According to DFT-HSE06, Ag₃AuI₄ (P4̄2m, no. 111) has a computed smallest valence-to-conduction band separation at the same k-point of 1.95 eV.